First-principles data

Task: estimate the r2SCAN + a wind-force scattering model result for the jump of one host Si atom into a neighboring Si vacancy in IrSi (Pnma) (hop length 3.27 Å, hop vector (0, -1, 0) in units of the lattice vectors a, b, c) (remark: this method missed its lab check; the crystal distorts easily, so it may depend on the cell; may depend on the cell's size; its sign is often wrong in transition metals; the jump passes through an intermediate minimum).
Answer: wind effective valence times resistivity, K, with the current parallel to the atomic jump (negative sign for a wind force along the electron flow) 483 micro-ohm cm

Q: What does RPBE + a wind-force scattering model give for the jump of one solute Cu atom into a neighboring Al vacancy in Al (Fm-3m) (hop length 2.83 Å, hop vector (0, 0.5, 0.5) in units of the lattice vectors a, b, c) (remark: the same calculation in r2SCAN missed its lab check)?
A: The wind effective valence times resistivity, K, with the current parallel to the atomic jump (negative sign for a wind force along the electron flow) is -90 micro-ohm cm.